Calculated properties

With GLLB-SC, we obtain for K2Sn2AsSb (space group P3m1) (+1% uniaxial strain along [1-100]) a calculated smallest direct gap of 0.732 eV.